Calculated properties

W$_{2}$MoAu$_{2}$Si$_{5}$ [Pmmn, #59], temperature: 800 | PET-MAD, by classical dynamics | linear thermal expansivity α averaged over 300–800 K in MD with a foundation potential: 11.6 ppm/K